Calculated properties

At the r2SCAN+rVV10 level, C$_{13}$H$_{11}$ClO$_3$ (No. 4) shows an average C Bader charge of 0.22 e, an average H Bader charge of 0.07 e, an average O Bader charge of -1.12 e and an average Cl Bader charge of -0.25 e.
According to r²SCAN, Ca$_2$Au$_3$Zn$_4$Ge (No. 115) has an average Ca Bader charge of 1.46 e, an average Au Bader charge of -1.13 e, an average Zn Bader charge of 0.21 e and an average Ge Bader charge of -0.37 e.
At the r2SCAN+rVV10 level, Cs$_3$Eu$_2$Cl$_7$ (No. 139) shows an average Cs Bader charge of 0.88 e, an average Eu Bader charge of 1.56 e and an average Cl Bader charge of -0.83 e.
At the r²SCAN level, Sc$_3$CBi (No. 221) shows an average Sc Bader charge of 1.47 e, an average C Bader charge of -2.42 e and an average Bi Bader charge of -2.00 e.
At the r²SCAN level, Co$_2$Ga$_5$ (No. 194) shows an average Co Bader charge of -0.54 e and an average Ga Bader charge of 0.21 e.
According to r²SCAN, Sr$_2$Ir$_2$In$_3$ (No. 12) has an average Sr Bader charge of 1.34 e, an average Ir Bader charge of -1.49 e and an average In Bader charge of 0.10 e.
At the r2SCAN+rVV10 level, Y2SiCl2 (P-3m1) shows an average Y Bader charge of 1.84 e, an average Si Bader charge of -2.07 e and an average Cl Bader charge of -0.80 e.
According to r2SCAN+rVV10, AgIn$_3$P$_2$Se$_2$ (No. 115) has an average Ag Bader charge of 0.33 e, an average In Bader charge of 1.02 e, an average P Bader charge of -0.95 e and an average Se Bader charge of -0.75 e.
According to r2SCAN+rVV10, C2H8AgN2O4Re (P-1, no. 2) has an average Ag Bader charge of 0.52 e, an average Re Bader charge of 2.91 e, an average C Bader charge of 0.34 e, an average O Bader charge of -0.95 e, an average N Bader charge of -1.12 e and an average H Bader charge of 0.24 e.
According to r²SCAN, La$_2$GaN$_3$ (No. 15) has an average La Bader charge of 1.87 e, an average Ga Bader charge of 1.48 e and an average N Bader charge of -1.74 e.
At the r2SCAN+rVV10 level, CsCu$_2$ICl$_2$ (No. 11) shows an average Cs Bader charge of 0.86 e, an average Cu Bader charge of 0.47 e, an average I Bader charge of -0.37 e and an average Cl Bader charge of -0.71 e.
According to r2SCAN+rVV10, Tl$_2$(HF$_2$)F (No. 71) has an average Tl Bader charge of 0.86 e, an average H Bader charge of 0.72 e and an average F Bader charge of -0.81 e.